Calculated properties

We ran r²SCAN on a Ga atom (bonded to 5 O; 3.92 Å from the defect) at an O vacancy (charge 0; the missing O was bonded to 2 In and 1 Ga; nearest metals In at 1.8 Å, Ga at 1.8 Å, In at 2.5 Å, Ga at 3.6 Å and Ga at 3.6 Å) in a-In-Ga-O (cation ratio In:Ga = 1:2) (remark: not checked against measurements; a learned potential made the glass; with the core hole its sign may differ) and found that its Ga 1s binding energy shift without final-state effects, relative to the Ga average in the defect-free film is 0.11 eV and its Ga 1s binding energy shift in the initial-state approximation, relative to the same atom without the defect is 0.01 eV.

When the first transition state in the aqueous oxidation of the Si-Ge bond of SiH3-GeH3 (a cluster model of SiGe) by H2O2 with HF (3 further explicit waters, etchant at 1 mol/L, its parts already together, multistep oxidation; at this point: Si-O forms and 4 H transfers) is calculated with ωB97M-V/SMD//B3LYP-D4, the Wiberg bond index (WBI) for the Si-Ge bond to the departing group is 0.79, the IAO partial charge of the central Si is 0.66 e, the intrinsic atomic orbital (IAO) charge of the departing germanium is 0.03 e and the Wiberg index for the partially formed Si-O bond is 0.34.

When the band of the O-H stretch of OH bonded to Si (the higher in wavenumber of 2 such; one mode per cell) at the reacting site before the step La-O-H* + HfCl4 → La-O-HfCl3* + HCl (earlier: LaCp3 binds at O-H and loses Cp as CpH, then H2O replaces the grafted group's Cp with OH, releasing CpH (twice)) on SiO₂(101) (α-cristobalite, 4.9 single silanols/nm²) (1.6 nm² per periodic cell) is calculated with rev-vdW-DF2 (remark: other bonds also changed, which the equation doesn't show), the average length of the stretching bonds is 0.971 Å.

We ran HSE06 ΔSCF on r2SCAN geometries on a Ga atom (neighbours O at 1.86, 1.89, 1.91, 1.91 and 2.28 Å; nearest metal Zn at 2.99 Å; 2.0 Å from the defect) at an O vacancy (charge +2; the missing O was bonded to 2 Ga and 1 Zn; nearest metals Zn at 1.8 Å, Ga at 2.0 Å, Ga at 2.4 Å, Ga at 3.0 Å and Zn at 3.2 Å) in a-Ga-Zn-O (cation ratio Ga:Zn = 1:1) (remark: not checked against measurements; a learned potential made the glass; without the cell's charged background, about 0.2 eV higher per unit of positive charge) and found that its Ga 2p core-level shift (CLS) from the mean Ga binding energy in the pristine film is 0.47 eV.

When hexafluoroacetylacetone (enol) adsorbed on Si(100)-(2×1), with one NH2 and one H on each dimer, and every NH2 on the same side of the row (undissociated, 0.85 molecules/nm²) is calculated with r2SCAN+rVV10 (remark: at best metastable, as a reacted form is lower in r2SCAN+rVV10), the deformation energy of the surface is 0.05 eV, the adsorbate contribution to the deformation energy is 0.05 eV, the interaction energy between the deformed adsorbate and the deformed surface is -0.72 eV and the Ec^nl contribution to E_ads is -0.34 eV.

We ran r2SCAN on HSE06 geometries on Sc replacing Si in beta-Si₃N₄ (charge 0, spin 1/2, about Cs symmetry, nucleus: N with 2 Si at 1.74 Å and 1 Sc at 2.06 Å, with the most spin) (remark: in a test radical the isotropic part was over 25% off the all-electron value) and found that its isotropic hyperfine parameter A_iso of ¹⁴N is 37.5 MHz and its dipolar hyperfine coupling T of ¹⁴N (A∥ = A_iso + 2T) is 30.2 MHz.

When hydrolysis of the Ti–O bond in the TiO₂ cluster model Ti(OH)F₂-OTi(OH)₃ by H2O in aqueous solution (microsolvated by 3 additional waters, hydrolysis in pure water) is calculated with PBE0-D3(BJ)/SMD//B3LYP-D4 (remark: this method missed its lab check; includes the metal's uptake of water; the metal may hold too few waters; forms with a further bridge, which can be much lower, were left out), the Gibbs free energy of the reactant complex relative to the separated reactants at 25 °C is -5.3 kJ mol⁻¹, the relative Gibbs free energy of the Ti–O cleavage TS at 25 °C (separated reactants = 0) is 25.8 kJ mol⁻¹ and the free energy of the product complex with respect to the isolated reactants at 25 °C is 11.6 kJ mol⁻¹.

When Ir on Zr's site in monoclinic ZrO2 (P21/c) (charge -2, spin 1/2, about C1 symmetry, nucleus: Zr with 7 O at 2.06 to 2.29 Å and 1 Ir at 2.83 Å, 2.83 Å from the atom with the most spin) is calculated with DD-PBE0 on HSE06 geometries (remark: hardly checked against measurements for such a metal; this charge is never the stable one; the isotropic part is numerically unsure by about 3 MHz; the isotropic part lacks core polarization), the ⁹¹Zr isotropic hyperfine coupling constant is 2.55 MHz.

When Ga on As's site near the interface of pseudomorphic Al0.25Ga0.75As on GaAs(001) (0.9 Å into the GaAs from interface 1, at a site bonded to 4 Ga) is calculated with HSE06 (remark: one site in one model; not converged with the cell's size; this method missed its lab check), the energy of the 0/-1 transition level relative to the valence-band edge of Al₀.₂₅Ga₀.₇₅As is 0.52 eV, the conduction band minimum of Al₀.₂₅Ga₀.₇₅As minus the (0/-1) charge transition level is 1.05 eV, the energy of the -1/-2 transition level relative to the valence-band edge of GaAs is 0.76 eV, the conduction band minimum of GaAs minus the (-1/-2) charge transition level is 0.49 eV, the energy of the -1/-2 transition level relative to the valence-band edge of Al₀.₂₅Ga₀.₇₅As is 0.89 eV and the conduction band minimum of Al₀.₂₅Ga₀.₇₅As minus the (-1/-2) charge transition level is 0.68 eV.

When the gas-phase abstraction Ti(CH3)2Cp2 + OH → Ti(CH2)(CH3)Cp2 + H2O is calculated with PBE0-D3(BJ)//ωB97X-D3(BJ) (remark: the same calculation in ωB97M-V missed its lab check on transition metals' reaction enthalpies), the molar reaction enthalpy ΔrH at T = 298 K is -88.0 kJ mol⁻¹.

When a substitutional Sn impurity adjacent to a vacancy in diamond (C) (charge -1, spin 1/2, about C2h symmetry, nucleus: C with 4 C at 1.54 to 1.55 Å, 2.41 Å from the atom with the most spin, mean of 4 alike) is calculated with DD-PBE0 on HSE06 geometries, the isotropic ¹³C hyperfine coupling constant is 10.3 MHz, the dipolar ¹³C hyperfine coupling constant T (A∥ = a_iso + 2T) is 1.77 MHz and the spin-up minus spin-down electron count in the atom's Voronoi cell is 0.013 electrons.

We ran harmonic transition-state theory on r2SCAN+rVV10//rev-vdW-DF2 on the reaction Ru(acac)2(CO)2* → Ru(acac)(CO)2* + acac* on Ru(0001) (acac: acetylacetonate) (remark: the same calculation in rev-vdW-DF2 missed its lab check on barriers; a ligand is bound by another atom than usual; DFT didn't follow the whole path) and found that its common logarithm of the rate constant of the back reaction in s⁻¹ per site, at 300 °C and unit coverages is -7.0.